{"formula": "BaAu3Ag2", "sg": "P6/mmm", "xc": "vdW-DF2", "lowest optical phonon at the zone centre (negative if imaginary) [cm⁻¹]": 31.92}